We ran r2SCAN on r2SCAN+rVV10 geometries on a surface Hf atom (bonded to 3 O and 4 F, and to N of the adsorbate; 2.6 Å below the adsorbate-free surface's top heavy atom) beside intact adsorbed SiMe3(NHSiMe3) on amorphous HfO2 with a surface fluorine density of 6.7 nm⁻² (adsorbed at an areal density of 0.84/nm²) (remark: one small patch, and a learned potential made the glass; the surface is metastable, as it has a lower form) and found that its Bader charge of Hf (ground state) is 2.70 e and its Bader charge of Hf (with the core hole, counting its charge) is 2.84 e.
When a substitutional vanadium impurity at the Ge site in rutile GeO2 (P4_2/mnm) (charge 0, spin 1/2, about D2h symmetry, nucleus: Ge with 6 O at 1.87 to 1.91 Å, 3.44 Å from the atom with the most spin, mean of 4 alike) is calculated with DD-PBE0 on HSE06 geometries (remark: the isotropic part lacks core polarization), the isotropic ⁷³Ge hyperfine coupling a is -0.73 MHz and the axial ⁷³Ge hyperfine coupling b (A∥ = a + 2b) is -0.06 MHz.
When the recoil ejection of H from the surface of F/H-terminated AlN(10-10) surface, with one F atop every topmost Al and one H atop every topmost N (H coordinated to 1 N of the surface, topmost atom 0.64 Å higher, H kicked straight out along the normal, lateral cell area 0.93 nm², 0 K) is calculated with RPBE on r2SCAN geometries (remark: not checked against measurements), the frozen-atom removal energy (to take neutral H far away with every atom frozen) is 4.98 eV.
When an individual Mg atom on the (100) surface of Rh is calculated with PBEsol (remark: the same calculation in r2SCAN+rVV10 missed its lab check on barriers), the hopping diffusion barrier in the easiest direction is 0.524 eV.
When a substitutional P impurity at the Si site neighboring a substitutional Ga impurity at the Si site in quartz (SiO2) (P3_221) (charge +1, spin 1/2, about C1 symmetry, nucleus: Si with 4 O at 1.60 to 1.64 Å, 3.87 Å from the atom with the most spin) is calculated with r2SCAN on HSE06 geometries (remark: HSE06, which gave the structure, may spread the hole too far; the isotropic part lacks core polarization), the isotropic ²⁹Si hyperfine coupling a is 6.20 MHz and the axial ²⁹Si hyperfine coupling b (A∥ = a + 2b) is -0.47 MHz.
We ran ωB97M-V/C-PCM//B3LYP-D4 on the bond-cleaving attack of F⁻ in water on the Ti–N bond of Ti(OH)3-NHTi(OH)3 (a model cluster for an oxidized Ti nitride surface) (pathway with the entering group first bound to the metal, at 1 M etchant with 3 more explicit waters) (remark: this method missed its lab check; the change with temperature is unreliable; the metal has fewer neighbors than in many solids, so may react far more easily than its film; the metal may hold too few waters; ωB97M-V's barriers on metals are below measured ones; forms with a further bridge, which can be much lower, were left out) and found that its log10 of the Eyring rate per bond in s⁻¹ (80 °C, 1 mol/L of etchant) is 9.4.
We ran PBE0-D3(BJ)/SMD//B3LYP-D4 with 12 explicit outer waters on [Mn(H2O)6]³⁺ + H2PO4⁻ ⇌ [Mn(H2PO4)(H2O)5]²⁺ + H2O in water (ligand, in any protonation state: phosphate) (remark: the same calculation in ωB97M-V/SMD missed its lab check; the method's mean absolute error on like measurements is 3.3 log units) and found that its log10 of the binding constant at 25 °C is 2.8.
When the first transition state in the aqueous oxidation of the Si-Si bond of SiH(OH)2-SiH3 (a cluster model of silicon) by H2O2 with NH3 (3 further explicit waters, etchant at 1 mol/L, its parts already together, multistep oxidation; at this point: Si-O forms) is calculated with B3LYP-D4/C-PCM, the Si-Si distance (bond to the leaving group) is 2.341 Å, the magnitude of the imaginary frequency is 48 cm-1, the Si-O distance (forming bond) is 2.409 Å and the angle between the forming bond and the bond to the leaving group is 75 degrees.
When a Li interstitial in cubic diamond (C) (in the q = -1 charge state) is calculated with r2SCAN + T-matrix (remark: not checked against measurements), the lowest resonant phonon-scattering frequency (sharp or broad, from the scattering phase shifts) is 16 THz.
We ran PBEsol (partly with r2SCAN force constants) + T-matrix and Boltzmann transport on a substitutional C impurity at the Te site in cubic ZnTe (1E20 defects/cc, defect charge -2, free-carrier scattering off) (remark: the same calculation in r2SCAN missed its lab check on dopants that give free carriers; the defect's scattering is probably a little low) and found that its lattice thermal conductivity at 300 K (free paths limited by boundaries to 20 nm) is 2.24 W/(m K), its lattice thermal conductivity at 300 K (free paths limited by boundaries to 100 nm) is 4.49 W/(m K) and its lattice thermal conductivity at 300 K (free paths limited by boundaries to 1000 nm) is 9.25 W/(m K).
When V_O near the interface of orthorhombic HfO2 with its (100) face on amorphous SiO2 (within a-SiO2, 3.3 Å beyond interface 2, first shell of 2 Si) is calculated with HSE06 (remark: one site in one model; a metastable level; this method missed its lab check), the transition level above valence band of orthorhombic HfO2 (+2/+1) is 2.22 eV, the transition level below conduction band of orthorhombic HfO2 (+2/+1) is 3.82 eV, the transition level above valence band of amorphous SiO2 (+2/+1) is 2.69 eV, the transition level below conduction band of amorphous SiO2 (+2/+1) is 4.78 eV, the transition level above valence band of orthorhombic HfO2 (+1/0) is 0.83 eV and the transition level below conduction band of orthorhombic HfO2 (+1/0) is 5.20 eV.
When F adsorbed on clean GaAs(110), coverage 4.4 nm⁻² (surface unit cell of 1.35 nm²) is calculated with HSE06//r2SCAN+rVV10 (remark: a rebuilt layer, which a real surface needn't reach; r2SCAN+rVV10 missed its lab check on level shifts), the shift of the vacuum level from the unmodified surface (against the potential deep in the slab) is 0.96 eV.
When a freestanding Hf0.5Zr0.5O2 membrane with (001) faces and 6 cation layers, derived from the polar oIII polymorph (Pca2_1) (polar c axis, alternate Hf and Zr layers, 1 × 2 in-plane cell, OH⁻/H⁺ passivation (2 of each, OH⁻ on the positive face, H⁺ on the negative face), 2 Ga-for-Hf substitution and 1 O vacancy per 53 Å² cell, dopants in the outermost cation plane at the positive face) is calculated with r2SCAN+rVV10 (remark: not checked against measurements), the mean effective coordination number of Ga is 4.15, the mean bond length of Ga is 1.911 Å, the mean Bader charge of Ga is 1.90 e, the shortest distance from Ga to Ga is 3.21 Å, the shortest distance from Ga to O vacancy is 2.38 Å and the mean change in the bond vectors far from the dopants is 0.01 Å.
We ran r2SCAN + T-matrix on a substitutional Mg impurity at the Be site in wurtzite BeO (in the q = -2 charge state) (remark: not checked against measurements; the defect's scattering is probably a little low; a charged defect's resonance can depend on the cell's size) and found that its lowest resonant phonon-scattering frequency (sharp or broad, from the scattering phase shifts) is 3.5 THz.
We ran harmonic transition-state theory on RPBE//rev-vdW-DF2 on the elementary step HCOOH(ad) → COOH(ad) + H(ad) on acac-modified Ir(111) (ligand density 3.1 nm⁻²) (1.61 nm² cell, acac: acetylacetonate) (remark: the layer rearranges into a lower form than its reference; the layer has a lower arrangement that the search missed; counts from the reactant's rearranged layer; the top may be too high, as its layer is in a higher form than the reactant's; the search may have missed a lower arrangement of the layer) and found that its log10 of the forward rate constant in s⁻¹ (200 °C) is -10.4, its log10 of the forward rate constant in s⁻¹ (300 °C) is -6.6 and its log10 of the forward rate constant in s⁻¹ (400 °C) is -4.0.
We ran rev-vdW-DF2 on bond cleavage in CHCHCCHC* to yield CHCCHC* and CH* on the Si-terminated HfSi(210) slab (bulk cell with b < c < a) and found that its C-C distance in the transition state (breaking bond) is 2.55 Å, its magnitude of the transition state's imaginary frequency (rigid slab) is 102 cm-1, its net Bader charge on the adsorbate in the transition state is -3.55 e and its zero-point correction to the forward barrier is -0.12 eV.